First-principles data

At the r2SCAN meta-GGA level, Al3BC3 (P63cm) (at 300 K) shows a lattice thermal conductivity κL of 47 W/m-K, a phonon thermal conductivity of the isotopically pure crystal of 48 W/m-K, a phonon thermal conductivity for a grain size of 100 nm of 16 W/m-K, a lattice thermal diffusivity of 21 mm²/s, a CV/V of 2.22 MJ/(m³ K) and a heat-capacity-weighted relative anharmonic linewidth (% of phonon frequency) of 0.81.
At the r2SCAN+U level, Cs2NaFeF6 (Fm-3m) (for T = 300 K) shows a lattice thermal conductivity κL of 1.7 W/m-K, a phonon thermal conductivity of the isotopically pure crystal of 1.7 W/m-K, a phonon thermal conductivity for a grain size of 100 nm of 1.3 W/m-K, a lattice thermal diffusivity of 0.76 mm²/s, a CV/V of 2.25 MJ/(m³ K) and a heat-capacity-weighted relative anharmonic linewidth (% of phonon frequency) of 4.8.
According to r2SCAN+rVV10, Ba2GeSe2S2 (P2_1/m) (for T = 600 K) has an a-axis lattice thermal conductivity of 0.60 W/m-K, a b-direction phonon thermal conductivity kph of 0.73 W/m-K and a lattice thermal conductivity along the c axis of 0.71 W/m-K.
At the r2SCAN meta-GGA level, AgSnO(PO4) (C2/c) (for T = 300 K) shows a lattice thermal conductivity κL of 2.4 W/m-K, a phonon thermal conductivity of the isotopically pure crystal of 2.4 W/m-K, a phonon thermal conductivity for a grain size of 100 nm of 2.1 W/m-K, a lattice thermal diffusivity of 1.0 mm²/s, a CV/V of 2.36 MJ/(m³ K) and a heat-capacity-weighted relative anharmonic linewidth (% of phonon frequency) of 3.4.
According to r2SCAN+rVV10, BaSnOTe (Pnma) (for T = 300 K) has a lattice thermal conductivity κL of 1.0 W/m-K, a phonon thermal conductivity of the isotopically pure crystal of 1.0 W/m-K, a phonon thermal conductivity for a grain size of 100 nm of 0.86 W/m-K, a lattice thermal diffusivity of 0.74 mm²/s, a CV/V of 1.38 MJ/(m³ K) and a heat-capacity-weighted relative anharmonic linewidth (% of phonon frequency) of 2.7.
At the r2SCAN meta-GGA level, HoN (Fm-3m) (at 600 K) shows a lattice thermal conductivity κL of 9.4 W/m-K, a phonon thermal conductivity of the isotopically pure crystal of 9.4 W/m-K, a phonon thermal conductivity for a grain size of 100 nm of 7.5 W/m-K, a lattice thermal diffusivity of 3.4 mm²/s, a CV/V of 2.77 MJ/(m³ K) and a heat-capacity-weighted relative anharmonic linewidth (% of phonon frequency) of 3.8.
At the r2SCAN meta-GGA level, Gd6IrO12 (R-3) (at 300 K) shows an a-axis lattice thermal conductivity of 4.3 W/m-K, a b-direction phonon thermal conductivity kph of 4.3 W/m-K and a lattice thermal conductivity along the c axis of 5.4 W/m-K.
At the r2SCAN+U level, Ba2FeNbO6 (P6_3/mmc) (for T = 300 K) shows an a-axis lattice thermal conductivity of 3.0 W/m-K, a b-direction phonon thermal conductivity kph of 3.0 W/m-K and a lattice thermal conductivity along the c axis of 2.9 W/m-K.